amorphous HfO2 with 6.7 OH per nm², N atom (bonded to 2 C and Si, and to Hf of the surface) of intact adsorbed SiH2(NMe2)2, coverage 0.84 per nm² by PBEsol ΔSCF on r2SCAN+rVV10 geometries (remark: not checked against measurements; one small patch, and a learned potential made the glass) -> core-level N 1s binding-energy shift (relative to N bonded to 2 C and Si in gaseous SiH2(NMe2)2) -0.55 eV
α-cristobalite SiO2(101) surface with 4.9 single silanol groups per nm², N atom (in a molecule with no bond to the surface; bonded to 2 H and N; accepting an H bond from O) of intact adsorbed MeNHNH2, adsorption density 0.61 nm⁻² by r2SCAN ΔSCF on r2SCAN+rVV10 geometries (remark: not checked against measurements) -> core-level N 1s binding-energy shift (relative to N bonded to 2 H and N in gaseous MeNHNH2) 0.76 eV, initial-state part of the N 1s shift (relative to N bonded to 2 H and N in gaseous MeNHNH2) 1.71 eV, final-state (screening) part of the N 1s shift (relative to N bonded to 2 H and N in gaseous MeNHNH2) -0.95 eV